First-principles data

Compound; System; Method; Remark; Nonlocal correlation contribution to the adsorption energy (dispersion) [eV]; ΔZPVE upon adsorption [eV]; Highest harmonic vibrational frequency of the adsorbate [1/cm]
PH3 adsorbed on fluorinated bixbyite In2O3(111), with 10.1 F per nm²; coverage 0.56 per nm², intact; r²SCAN+rVV10; "electrons probably enter the slab's conduction band, so it's sensitive to the cell and method; a lower structure may have been missed; one of several forms of this termination"; -0.21; 0.20; 2559